Computed values

Compound; Space group; measured; Method; Average linear CTE at 300 K from full quasi-harmonic PBEsol calculations [10⁻⁶/K]; Fraction of the positive expansion contribution compensated by NTE modes (mode Grüneisen parameter γi < 0) at 300 K, calculated with PBEsol [%]
ZrFe₄Al; No. 216; -; DFT (PBEsol); 7.8; 0.00
D019 Ni₃In; -; -; DFT (PBEsol); 13.6; 0.00
ε-CoSi; -; linear thermal expansion coefficient 11.1 10⁻⁶/K (293 to 1073 K); DFT (PBEsol); 9.1; 0.00